{"compound": "wurtzite aluminium nitride", "system": "Zr_Al center, charge 0, spin 1/2, about Cs symmetry, nucleus: Al with 4 N at 1.87 to 1.91 Å, 3.3 Å from the atom with the most spin", "method": "DD-PBE0 on HSE06 geometries", "²⁷Al CQ [MHz]": -3.06, "atomic spin population (Voronoi partitioning) [electrons]": 0.013}
{"compound": "α-aluminum(III) oxide", "system": "Y_Al–Zr_Al complex, charge -1, spin 1, about C1 symmetry, nucleus: Al with 6 O at 1.84 to 2.02 Å, 3.55 Å from the atom with the most spin", "method": "PBEsol on HSE06 geometries", "²⁷Al CQ [MHz]": -7.17, "atomic spin population (Voronoi partitioning) [electrons]": 0.005}